Simulation summary

According to MACE-MPA-0 (machine-learned potential), Cd substituting for Ag (site 3 of 3) in Ag5Zr (P4/mmm) (sublattice concentration 1/20) has a ΔE_sub of -0.14 eV.

According to vdW-DF, P substituting for Te (site 2 of 4) in Sn2Pb3SeTe4 (Cm) (sublattice concentration 1/12) (remark: doubtful: it includes the strain energy of another functional's geometry) has a ΔE_sub of 1.54 eV.

At the r²SCAN level, Cl substituting for C in Ti3CN2 (P21/m) (1 in 4) shows a ΔE_sub of 2.08 eV.

At the HSE level, Sb substituting for S in B3 beryllium sulphide (sublattice concentration 1/27) (remark: doubtful: it includes the strain energy of another functional's geometry) shows a ΔE_sub of 5.16 eV.